r²SCAN+rVV10 gives the etch step (*CH2)SiF2(CH3) + HF(g) + H2O(g) → *CH3 + H2O(g) + SiF3(CH3)(g) (HF breaking the last Si-C back bond, with H2O as the proton's relay) on α-cristobalite SiO2(101) with 4.9 single silanols per nm² (1.63 nm² cell) a silicon-fluorine distance in the transition-state geometry, for the bond that forms of 1.72 Å, an oxygen-hydrogen distance in the transition-state geometry, for the bond that forms of 0.99 Å, a carbon-hydrogen distance in the transition-state geometry, for the bond that forms of 1.36 Å, a fluorine-hydrogen distance in the transition-state geometry, for the bond that breaks of 1.76 Å, an oxygen-hydrogen distance in the transition-state geometry, for the bond that breaks of 1.29 Å and a silicon-carbon distance in the transition-state geometry, for the bond that breaks of 2.01 Å.